Task: estimate the PBEsol ΔSCF on r2SCAN geometries result for a vacancy of S next to interstitial H in zinc-blende ZnS (F-43m) (charge -1, atom: S with 4 Zn at 2.31 to 2.69 Å, 3.6 Å from the defect) (remark: such values missed their lab check, which had only other elements).
Answer: ΔE_B(S 2p) relative to the perfect crystal -0.56 eV